Simulation summary

Q: What does r²SCAN give for a neutral Ga-on-As antisite in Ga4P2AsSb (Pm) (32-atom cell, from the pure elements) (remark: doubtful)?
A: The formation energy is 1.73 eV.

Task: estimate the PET-MAD-S 1.6+D3(BJ) (machine-learned potential) result for CuAlSeS (P-4).
Answer: volume 19.6 Å³ per atom